First-principles data

Formula	System	Theory	Remark	Band position with Morse anharmonic correction [cm-1]
β-Si3N4(0001) with 6.0 NH2/nm² and 6.0 NH/nm²	band of the antisymmetric N-H stretch of hydrogen-bonded NH2 bonded to two Si (one mode per cell) at the reacting site after the step N-MoCl4* + NH3 → N-MoCl3(NH2)* + HCl (earlier: MoCl5 binds at N-H and loses Cl as HCl; one surface proton had also moved), 1.5 nm² per periodic cell	r²SCAN+rVV10	such values missed their lab check in r2SCAN+rVV10; the product may have lower forms; rough for a hydrogen-bonded group	2677
α-cristobalite SiO2(101) with 4.9 single silanols per nm²	band of the O-H stretch of hydrogen-bonded OH bonded to Hf and Si (one mode per cell) at the reacting site before the step O-HfCl3* + NH3 → O-HfCl2(NH2)* + HCl (earlier: HfCl4 binds at O-H and loses Cl as HCl), 1.6 nm² cell	r²SCAN+rVV10	such values missed their lab check in r2SCAN+rVV10; rough for a hydrogen-bonded group	3326